First-principles data

With PBE0-D3(BJ)/SMD//B3LYP-D4, we obtain for the aqueous-phase oxidation of Ge(SiH3)(OH)2-SiH3 (a cluster representing SiGe) at the Ge-Si bond by the HO2⁻ ion (multistep oxidation in 1 M etchant with 6 extra explicit solvent waters) (remark: this method missed its lab check; ωB97M-V's barriers for Ge and SiGe are far above those from measured etch rates) a free energy of activation ΔG_act (25 °C, max. rise from reactants or any prior minimum) of 20.9 kJ/mol and a decadic logarithm of the Eyring–Polanyi rate per bond in s⁻¹ at 25 °C with etchant at 1 mol dm⁻³ of 9.1.
With ωB97M-V/C-PCM//B3LYP-D4, we obtain for the breaking of the Si–C bond in Si(OH)3-C(SiH3)3 (model cluster for SiC or SiCO) by aqueous HF (explicit solvation by 3 further H2O, 1 mol dm⁻³ etchant, by an associative mechanism) (remark: this method missed its lab check; rough, as its top isn't a saddle) a free energy of activation ΔG_act (25 °C, max. rise from reactants or any prior minimum) of 123.0 kJ/mol and a decadic logarithm of the Eyring–Polanyi rate per bond in s⁻¹ at 25 °C with etchant at 1 mol dm⁻³ of -8.8.
Calculations on the nucleophilic cleavage by F⁻ of the Si–N bond in the Si(NHSiH3)2(NH2)-NH2 cluster model of Si3N4 in aqueous media (explicit solvation by 3 further H2O, 1 mol dm⁻³ etchant, by an associative mechanism) with DLPNO-CCSD(T)/CBS//B3LYP-D4 plus ωB97M-V/SMD solvation (remark: this method missed its lab check; ωB97M-V's Si-N barriers are far below those from measured etch rates) yield a free energy of activation ΔG_act (25 °C, max. rise from reactants or any prior minimum) of 65.6 kJ/mol and a decadic logarithm of the Eyring–Polanyi rate per bond in s⁻¹ at 25 °C with etchant at 1 mol dm⁻³ of 1.3.
With LC-ωPBE-D3(BJ)/SMD//B3LYP-D4, we obtain for acid hydrolysis of the Si–O bond in the SiO2 cluster model SiF3-OSi(OH)2F by aqueous H3O⁺ (with 3 extra explicit water molecules and 1 M etchant, via an associative route other than the lowest route identified) (remark: this method missed its lab check; probably too high, as the hydronium must stay beside the bond) a free energy of activation ΔG_act (25 °C, max. rise from reactants or any prior minimum) of 78.0 kJ/mol.
Calculations on the aqueous cleavage of the Si-O bond of Si(OH)3-OB(OH)2 (a cluster model of borosilicate glass) by acid hydrolysis with H3O⁺ (3 further explicit waters, etchant at 1 mol/L, associative path) with PBE0-D3(BJ)/SMD//B3LYP-D4 (remark: this method missed its lab check; probably too high, as the hydronium must stay beside the bond) yield a free energy of activation ΔG_act (25 °C, max. rise from reactants or any prior minimum) of 83.6 kJ/mol and a decadic logarithm of the Eyring–Polanyi rate per bond in s⁻¹ at 25 °C with etchant at 1 mol dm⁻³ of -1.9.
With ωB97M-V/SMD//B3LYP-D4, we obtain for the aqueous cleavage of the Si-N bond of Si(NH2)2F-NHSiH3 (a cluster model of silicon nitride) by NH2OH (by its O) (with 3 extra explicit water molecules and 1 M etchant, via an associative route other than the lowest route identified) (remark: this method missed its lab check; ωB97M-V's Si-N barriers are far below those from measured etch rates) a free energy of activation ΔG_act (25 °C, max. rise from reactants or any prior minimum) of 61.9 kJ/mol.
With DLPNO-CCSD(T)/CBS//B3LYP-D4 plus ωB97M-V/SMD solvation, we obtain for the aqueous cleavage of the Ga-P bond of Ga(OH)2(H2O)-PH2 (a cluster model of GaP) by OH⁻ (no further explicit waters, etchant at 1 mol/L, an alternative to the lowest path found, hydrolysis) (remark: this method missed its lab check; the metal has fewer neighbors than in many solids, so may react far more easily than its film; the metal may hold too few waters; with so few waters the separated reactants lie too high, so the etchant seems too reactive; ωB97M-V's barriers on metals are below measured ones) a free energy of activation ΔG_act (25 °C, max. rise from reactants or any prior minimum) of 125.6 kJ/mol.
With DLPNO-CCSD(T)/CBS//B3LYP-D4 plus ωB97M-V/SMD solvation, we obtain for the aqueous cleavage of the Si-O bond of Si(OH)3-OSiH3 (a cluster model of SiO2) by water (no further explicit waters, etchant at 1 mol/L, associative path) (remark: this method missed its lab check) a free energy of activation ΔG_act (25 °C, max. rise from reactants or any prior minimum) of 152.6 kJ/mol and a common logarithm of the transition-state theory (TST) rate per bond per second in pure water at 25 °C of -13.9.
With ωB97M-V/C-PCM//B3LYP-D4, we obtain for the aqueous oxidation of the Si-H bond of Si(SiH3)(PH2)(OH)-H (a cluster model of silicon with phosphorus) by peracetic acid (with 3 extra explicit solvent waters and 1 molar etchant, an alternative (concerted oxidation) to the lowest-lying pathway found) (remark: this method missed its lab check; probably too high, as this functional overestimates saddles with a long O-O bond) a free energy of activation ΔG_act (25 °C, max. rise from reactants or any prior minimum) of 137.6 kJ/mol.
Calculations on HF attack on GeH3-H with Ge–H cleavage in water (adduct-free direct pathway, 1 M etchant, 3 added explicit waters) with PBE0-D3(BJ)/SMD//B3LYP-D4 (remark: this method missed its lab check; ωB97M-V's barriers for Ge and SiGe are far above those from measured etch rates) yield a free energy of activation ΔG_act (25 °C, max. rise from reactants or any prior minimum) of 136.0 kJ/mol and a decadic logarithm of the Eyring–Polanyi rate per bond in s⁻¹ at 25 °C with etchant at 1 mol dm⁻³ of -11.0.
Calculations on the Si–Si bond-breaking reaction between HF2⁻ and Si(GeH3)(SiH3)(OH)-SiH3, a cluster model for SiGe, in water (explicit solvation by 3 further H2O, 1 mol dm⁻³ etchant, by an associative mechanism) with r2SCAN-D4/SMD//B3LYP-D4 (remark: this method missed its lab check; rough, as its top isn't a saddle) yield a free energy of activation ΔG_act (25 °C, max. rise from reactants or any prior minimum) of 70.4 kJ/mol and a decadic logarithm of the Eyring–Polanyi rate per bond in s⁻¹ at 25 °C with etchant at 1 mol dm⁻³ of 0.5.
With LC-ωPBE-D3(BJ)/SMD//B3LYP-D4, we obtain for acid hydrolysis of the Si–O bond in the SiO2 cluster model Si(OSiH3)2(OCH3)-OSiH3 by aqueous H3O⁺ (explicit solvation by 3 further H2O, 1 mol dm⁻³ etchant, by an associative mechanism) (remark: this method missed its lab check; probably too high, as the hydronium must stay beside the bond) a free energy of activation ΔG_act (25 °C, max. rise from reactants or any prior minimum) of 87.3 kJ/mol and a decadic logarithm of the Eyring–Polanyi rate per bond in s⁻¹ at 25 °C with etchant at 1 mol dm⁻³ of -2.5.
Calculations on the aqueous cleavage of the Ge-Ge bond of GeH(OH)2-GeH3 (a cluster model of germanium) by F⁻ (3 further explicit waters, etchant at 1 mol/L, an alternative to the lowest path found, associative path) with r2SCAN-D4/SMD//B3LYP-D4 (remark: this method missed its lab check; ωB97M-V's barriers for Ge and SiGe are far above those from measured etch rates) yield a free energy of activation ΔG_act (25 °C, max. rise from reactants or any prior minimum) of 104.6 kJ/mol.
With DLPNO-CCSD(T)/CBS//B3LYP-D4 plus ωB97M-V/SMD solvation, we obtain for Si-O bond breaking by HF (aqueous, SiO_xN_y cluster model Si(NH2)3-OSiH3) (explicit solvation by 3 further H2O, 1 mol dm⁻³ etchant, by an associative mechanism) (remark: this method missed its lab check; probably overstates the barrier, as another protonated group would leave first) a Δ‡G at 25 °C (greatest increase from the reactants or any preceding local minimum, counting those off the path) of 82.1 kJ/mol and a decadic logarithm of the Eyring–Polanyi rate per bond in s⁻¹ at 25 °C with etchant at 1 mol dm⁻³ of -1.6.
Calculations on the aqueous cleavage of the Ge-Si bond of Ge(SiH3)(OH)2-SiH3 (a cluster model of SiGe) by water (helped by HF) (3 further explicit waters, etchant at 1 mol/L, direct path with no adduct) with LC-ωPBE-D3(BJ)/SMD//B3LYP-D4 (remark: this method missed its lab check; ωB97M-V's barriers for Ge and SiGe are far above those from measured etch rates) yield a free energy of activation ΔG_act (25 °C, max. rise from reactants or any prior minimum) of 172.7 kJ/mol and a decadic logarithm of the Eyring–Polanyi rate per bond in s⁻¹ at 25 °C with etchant at 1 mol dm⁻³ of -17.5.
With PBE0-D3(BJ)/SMD//B3LYP-D4, we obtain for HF2⁻ attack on a Si(OH)F2-OSiH3 cluster representing SiO2 with Si–O bond rupture in aqueous medium (with 3 extra explicit water molecules and 1 M etchant, via an associative route other than the lowest route identified) (remark: this method missed its lab check) a free energy of activation ΔG_act (25 °C, max. rise from reactants or any prior minimum) of 38.4 kJ/mol.
Calculations on Ga–Sb hydrolysis (cluster: Ga(OH)2(H2O)-SbH2, model for: GaSb, reagent and solvent: water) (hydrolysis in pure H₂O, 3 explicit waters in addition to the reactants) with ωB97M-V/C-PCM//B3LYP-D4 (remark: this method missed its lab check; the metal has fewer neighbors than in many solids, so may react far more easily than its film; the metal may hold too few waters; ωB97M-V's barriers on metals are below measured ones) yield a free energy of activation ΔG_act (25 °C, max. rise from reactants or any prior minimum) of 118.7 kJ/mol and a common logarithm of the transition-state theory (TST) rate per bond per second in pure water at 25 °C of -8.0.
With LC-ωPBE-D3(BJ)/SMD//B3LYP-D4, we obtain for hydrolytic Si–Si scission of Si(SiH3)(SnH3)(OH)-SiH3, a cluster model for SiGeSn, in water (in neat water with 3 additional explicit waters, direct route without adduct formation) (remark: this method missed its lab check) a free energy of activation ΔG_act (25 °C, max. rise from reactants or any prior minimum) of 129.1 kJ/mol and a common logarithm of the transition-state theory (TST) rate per bond per second in pure water at 25 °C of -9.8.
With r2SCAN-D4/SMD//B3LYP-D4, we obtain for the aqueous cleavage of the Si-O bond of Si(CH3)(OH)2-OSiH3 (a cluster model of a low-k organosilicate) by HCl (3 further explicit waters, etchant at 1 mol/L, its parts already together, an alternative to the lowest path found, direct path with no adduct) (remark: this method missed its lab check) a free energy of activation ΔG_act (25 °C, max. rise from reactants or any prior minimum) of 93.9 kJ/mol.
With PBE0-D3(BJ)/SMD//B3LYP-D4, we obtain for the aqueous cleavage of the Si-Si bond of SiH3-SiH3 (a cluster model of silicon) by water (helped by NH3) (explicit solvation by 3 further H2O, 1 mol dm⁻³ etchant, by an associative mechanism) (remark: this method missed its lab check) a free energy of activation ΔG_act (25 °C, max. rise from reactants or any prior minimum) of 82.0 kJ/mol and a decadic logarithm of the Eyring–Polanyi rate per bond in s⁻¹ at 25 °C with etchant at 1 mol dm⁻³ of -1.6.
With ωB97M-V/C-PCM//B3LYP-D4, we obtain for aqueous-phase scission of the silicon–oxygen bond in Si(OH)3-OSi(OH)F2 (a molecular model for SiO2) by HF (explicit solvation by 3 further H2O, 1 mol dm⁻³ etchant, by an associative mechanism) (remark: this method missed its lab check) a free energy of activation ΔG_act (25 °C, max. rise from reactants or any prior minimum) of 45.8 kJ/mol and a decadic logarithm of the Eyring–Polanyi rate per bond in s⁻¹ at 25 °C with etchant at 1 mol dm⁻³ of 4.8.
Calculations on the aqueous oxidation of the Si-H bond of Si(SiH3)(PH2)(OH)-H (a cluster model of silicon with phosphorus) by HO2⁻ (3 further explicit waters, etchant at 1 mol/L, multistep oxidation) with ωB97M-V/SMD//B3LYP-D4 (remark: this method missed its lab check; probably too high, as this functional overestimates saddles with a long O-O bond) yield a free energy of activation ΔG_act (25 °C, max. rise from reactants or any prior minimum) of 58.8 kJ/mol, a decadic logarithm of the Eyring–Polanyi rate per bond in s⁻¹ at 25 °C with etchant at 1 mol dm⁻³ of 2.5 and a log k2 (Eyring, per bond, k2 in M⁻¹ s⁻¹, 25 °C, infinite dilution) of 3.9.
Calculations on the aqueous cleavage of the Ga-O bond of [Ga(OH)3-OSi(OH)3]⁻ (a cluster model of a silicate of Ga) by F⁻ (3 extra explicit H2O, [etchant] = 1 M, incoming ligand coordinates to the metal first) with PBE0-D3(BJ)/SMD//B3LYP-D4 (remark: this method missed its lab check; continuum solvation is poor at so high a charge; the metal has fewer neighbors than in many solids, so may react far more easily than its film; the metal may hold too few waters; ωB97M-V's barriers on metals are below measured ones; forms with a further bridge, which can be much lower, were left out) yield a free energy of activation ΔG_act (25 °C, max. rise from reactants or any prior minimum) of 59.1 kJ/mol and a decadic logarithm of the Eyring–Polanyi rate per bond in s⁻¹ at 25 °C with etchant at 1 mol dm⁻³ of 2.4.
With LC-ωPBE-D3(BJ)/SMD//B3LYP-D4, we obtain for aqueous-phase scission of the silicon–oxygen bond in Si(OH)F2-OSiH3 (a molecular model for SiO2) by H2SO4 (3 extra explicit H2O, [preassociated etchant] = 1 M, associative mechanism) (remark: this method missed its lab check) a free energy of activation ΔG_act (25 °C, max. rise from reactants or any prior minimum) of 75.2 kJ/mol and a log₁₀(k_TST/s⁻¹) per bond (25 °C, [preassociated etchant] = 1 M) of -0.4.